DFT results

Within ωB97M-V/SMD//B3LYP-D4, the aqueous cleavage of the Si-N bond of SiH2(NH2)-NHSiH3 (a cluster model of hydrogen-rich nitride or polysilazane) by F⁻ (3 further explicit waters, etchant at 1 mol/L, associative path) (remark: this method missed its lab check; the change with temperature is unreliable; ωB97M-V's Si-N barriers are far below those from measured etch rates) is found to have a largest free energy barrier at 80 °C measured from the reactants or any preceding minimum of 80.4 kJ/mol and a log10 of the pseudo-first-order Eyring rate constant per bond in s⁻¹ at 80 °C and 1 mol/L etchant of 1.0.

the Si(OH)₂F-NHSiH₃ + H₃O⁺ acid hydrolysis reaction in water (Si–N cleavage, silicon nitride cluster model) (with 3 extra explicit water molecules and 1 M etchant, via an associative route) was studied in ωB97M-V/SMD//B3LYP-D4 (remark: this method missed its lab check; the change with temperature is unreliable; ωB97M-V's Si-N barriers are far below those from measured etch rates), where its largest free energy barrier at 80 °C measured from the reactants or any preceding minimum equals 57.9 kJ/mol, its log10 of the pseudo-first-order Eyring rate constant per bond in s⁻¹ at 80 °C and 1 mol/L etchant equals 4.3, its largest free energy barrier at 160 °C measured from the reactants or any preceding minimum equals 74.0 kJ/mol and its log10 of the pseudo-first-order Eyring rate constant per bond in s⁻¹ at 160 °C and 1 mol/L etchant equals 4.0.